First-principles data

Si(100)-(2×1), with one Cl on each dimer atom, surface Si atom (bonded to 4 Si; 3.2 Å below the surface's top heavy atom; one of 8 alike)
functional: r2SCAN ΔSCF on r2SCAN+rVV10 geometries
core-level Si 2p3/2 binding energy (from the vacuum level, calibrated to one measured line): 104.85 eV
core-level Si 2p3/2 binding-energy shift (relative to the substrate's own line): -0.08 eV
initial-state part of the Si 2p3/2 shift (relative to the substrate's own line): -0.13 eV
final-state (screening) part of the Si 2p3/2 shift (relative to the substrate's own line): 0.05 eV

α-cristobalite SiO$_2$(101) surface with 4.9 F atoms per nm²
functional: r2SCAN ΔSCF on r2SCAN+rVV10 geometries
remark: its lab check passed, but had no case like this
core-level Si 2p3/2 binding energy (interior line, about 4 Å deep, from the vacuum level, calibrated to one measured line): 109.78 eV
core-level O 1s binding energy (interior line, about 4 Å deep, from the vacuum level, calibrated to one measured line): 538.98 eV